With r²SCAN with spin-orbit coupling, we obtain for HgZnGeSe4 [I-4] an energy separation between the valence-band maximum and the split-off band in r2SCAN of 0.368 eV, a VB-edge spin splitting Δ_v from r2SCAN of 3 meV, a Rashba parameter at the VBM (r2SCAN) of 0.22 eV Å, a CBM spin splitting (r2SCAN) of 0.000 meV and a r²SCAN conduction-band-edge Rashba constant of 0.05 eV Å.
With r²SCAN with spin-orbit coupling, we obtain for half-Heusler ScPdBi [F-43m] an energy separation between the valence-band maximum and the split-off band in r2SCAN of 0.495 eV, a VB-edge spin splitting Δ_v from r2SCAN of 0.000 meV, a CBM spin splitting (r2SCAN) of 27 meV, a r²SCAN conduction-band-edge Rashba constant of 0.44 eV Å and a r²SCAN single-axis weight of the spin polarisation at the bottom of the conduction band of 50 %.
Calculations on ScRhTe [F-43m] with r²SCAN with spin-orbit coupling yield an energy separation between the valence-band maximum and the split-off band in r2SCAN of 0.243 eV, a VB-edge spin splitting Δ_v from r2SCAN of 0.000 meV, a CBM spin splitting (r2SCAN) of 0.000 meV and a valley splitting at the valence band maximum (r2SCAN) of 0.000 meV.
With r²SCAN with spin-orbit coupling, we obtain for Cu2HgI4 [I-4] an energy separation between the valence-band maximum and the split-off band in r2SCAN of 0.413 eV, a VB-edge spin splitting Δ_v from r2SCAN of 1 meV, a Rashba parameter at the VBM (r2SCAN) of 0.07 eV Å, a CBM spin splitting (r2SCAN) of 1 meV and a r²SCAN conduction-band-edge Rashba constant of 0.15 eV Å.
Calculations on LiSrSb [Pnma] with r²SCAN with spin-orbit coupling yield an energy separation between the valence-band maximum and the split-off band in r2SCAN of 0.620 eV, a VB-edge spin splitting Δ_v from r2SCAN of 0.000 meV, a Rashba parameter at the VBM (r2SCAN) of 0.00 eV Å, a CBM spin splitting (r2SCAN) of 0.000 meV and a r²SCAN conduction-band-edge Rashba constant of 0.00 eV Å.
Calculations on Li2ZnGeTe4 [I-4] with r²SCAN with spin-orbit coupling yield an energy separation between the valence-band maximum and the split-off band in r2SCAN of 0.841 eV, a VB-edge spin splitting Δ_v from r2SCAN of 7 meV, a Rashba parameter at the VBM (r2SCAN) of 0.23 eV Å, a fraction of the valence-band-edge spin texture along a single axis (r2SCAN) of 50 % and an overall weight of one spin axis in the VB-edge spin texture with the r2SCAN meta-GGA of 50 %.